Within LAK on r2SCAN geometries, an O atom (bonded to 3 Ga at 1.82 to 2.10 Å) in amorphous InGaZnO4 with a low mass density of 5.53 g cm⁻³ (pristine, quenched model 1) (remark: such values missed their lab check; a learned potential made the glass) is found to have a ¹⁷O NMR quadrupolar coupling parameter C_Q of 4.89 MHz.